crystal & space group & theory & remark & result \\
\hline
Al1 Cu2 Nd1 & P63/mmc, no. 194 & r²SCAN & 4f levels left out & volume expansion upon Li insertion 23.0 %; average lithium insertion voltage -0.59 V; average binding energy per Li atom in the voids -0.59 eV; energy above the convex hull of competing phases when fully loaded with lithium 139 meV atom⁻¹; magnitude of ΔV per incorporated Li atom 17.39 Å3 \\
alpha-Cu3V2O8 & - & r2SCAN+U & - & volume expansion upon Li insertion 10.3 %; average lithium insertion voltage 2.97 V; energy above the convex hull of competing phases when fully loaded with lithium 34 meV atom⁻¹; inserted Li per f.u. 2; average binding energy per Li atom in the voids 2.97 eV \\
O12 V2 Y5 & P-1, no. 2 & r2SCAN+U & - & volume expansion upon Li insertion 0.4 %; average lithium insertion voltage 2.34 V; energy above the convex hull of competing phases when fully loaded with lithium -4 meV atom⁻¹; average binding energy per Li atom in the voids 2.34 eV \\
AgZnAl & P3m1 & r²SCAN & - & volume expansion upon Li insertion 32.7 %; average lithium insertion voltage 0.24 V; average binding energy per Li atom in the voids 0.24 eV; inserted Li per f.u. 1; energy above the convex hull of competing phases when fully loaded with lithium 126 meV atom⁻¹ \\
Al3 O12 V2 Y3 & Ia-3d, no. 230 & r2SCAN+U & - & volume expansion upon Li insertion 1.7 %; average lithium insertion voltage -0.81 V; energy above the convex hull of competing phases when fully loaded with lithium 56 meV atom⁻¹; average binding energy per Li atom in the voids -0.81 eV \\
Y2VO5 & C2/c & r2SCAN+U & - & volume expansion upon Li insertion 10.0 %; average lithium insertion voltage 1.14 V; energy above the convex hull of competing phases when fully loaded with lithium 150 meV atom⁻¹; inserted Li per f.u. 1; average binding energy per Li atom in the voids 1.14 eV \\